Calculated properties

Calculations on HgBeZnTe3 [P3m1] with PET-MAD-S 1.6 (machine-learned potential) yield a lowest optical phonon at the zone centre (negative if imaginary) of 29.28 cm⁻¹, a mean lattice thermal conductivity at 300 K of 2.836 W/(m K), a lattice thermal conductivity across the c axis at 300 K of 3.466 W/(m K), a lattice thermal conductivity along the c axis at 300 K of 1.577 W/(m K) and a mean lattice thermal conductivity at 300 K with a single isotope of each element of 2.907 W/(m K).

Calculations on Zn6SeSTe4 [I222] (biaxial ε∥ = -0.8%, (010) plane) with RS-DDH yield a calculated smallest direct gap of 1.098 eV.